First-principles data

According to a mean-field microkinetic model on optB88-vdW//rev-vdW-DF2 (worse than guessing on published processes), thermal ALD of Ru on Ru(10-15) from Ru(tmm)(CO)3, then HCOOH (doses: 10 Pa for 2 s then 100 Pa for 10 s, with 5 s purges, tmm: trimethylenemethane) (remark: this model missed its lab check; every site acts as a step edge in the model; the precursor already loosens a ligand as it lands; the model has no sink for the precursor's carbon, so any that stays limits growth; self-limited growth; the cycles swing, perhaps falsely, and their mean is taken) has a net Ru growth per cycle (300 °C) of 0.41 atoms/nm² and a net Ru growth per cycle (400 °C) of 3.0 atoms/nm².